crystal  space group  functional  result
orthorhombic Mg2TiO4  Pnma  r2SCAN  V/N 11.2 Å³/atom
trigonal NaLiZn2Bi2  P-3m1  r2SCAN  ρ 6.60 g cm⁻³; decomposition energy ΔE_d (compound minus competing phases) 20 meV per atom; density of states at the Fermi level 0.05 per eV per atom
tetragonal Lu4ReTe2  I4/mcm  PBEsol  transport spin polarization (negative if minority spins dominate) 0.0 %; ω_p,max/ω_p,mid 3.9
TiSiN2F  R3m  r2SCAN+rVV10  ρ 3.79 g cm⁻³; decomposition energy ΔE_d (compound minus competing phases) 235 meV per atom; cohesive energy 5.95 eV per atom; density of states at the Fermi level 0.26 per eV per atom
orthorhombic Lu2O2IBr  Pmm2  rev-vdW-DF2  enthalpy of formation -2.81 eV per atom
orthorhombic CrSBr  Pmmn  r2SCAN+rVV10  electron DOS mass 3.46 mₑ; smallest principal value of the conduction-band effective mass tensor 0.23 mₑ; maximum directional electron effective mass 33.42 mₑ; energy separation to the next conduction band at the CBM 0.00 eV; hole density-of-states effective mass 0.87 mₑ; effective hole mass m_h* along the direction of smallest mass 0.50 mₑ
orthorhombic MoReB  Fmmm  r2SCAN  net spin moment 0.00 μB/atom
monoclinic Na2SbAsS4  P21  r2SCAN+rVV10  ρ 3.37 g cm⁻³; decomposition energy ΔE_d (compound minus competing phases) 13 meV per atom; cohesive energy 3.31 eV per atom
tetragonal Cs2CaSnH6  P4mm  r2SCAN with independent particles and r2SCAN's gap, at long wavelengths  static birefringence Δn (IPA) 1.432; zero-frequency IPA refractive index n(0) 2.96
orthorhombic InAlN2  Pmc21  DD-RSH-CAM with spin-orbit coupling  calculated DD-RSH-CAM minimum direct gap minus fundamental gap 0.00 eV
tetragonal SrTl2In  P4/mmm  r2SCAN  hyperbolic bandwidth 0.00 eV; CIE 1976 a,b chroma 4; lightness L* 93; a* -1; b* 3; minimum plasma energy over polarizations 7.26 eV
rhombohedral YOF  R-3m  an independent-particle absorption spectrum (r2SCAN, shifted to HSE06's gap)  optical absorption edge taken at α = 1 μm⁻¹ 6.66 eV; electronic contribution to the relative permittivity at the independent-particle level 3.13; reciprocal dispersive power 59.7; spread in the absorption edge across light polarizations 0.63 eV; calculated absorption onset relative to the band gap 0.02 eV
tetragonal LiAuF4  P42/m  DD-r2SCANH with spin-orbit coupling  DD-r2SCANH minimum direct gap minus fundamental gap 0.03 eV
tetragonal Zn2GeSe4  I-42m  derived from a calculation of masses (PBEsol's bands fitted to HSE06's, with spin-orbit coupling)  HSE06-calculated limited DOS effective mass of electrons 0.24 mₑ
tetragonal Mg3In  I4/mmm  r2SCAN, for the best-conducting or the mean polarisation  lowest plasmon energy ħω_p (highest-conductivity or averaged polarization) 11.45 eV
defect chalcopyrite CdAl2Te4  -  r2SCAN  clamped-ion dielectric permittivity ε(∞) 7.16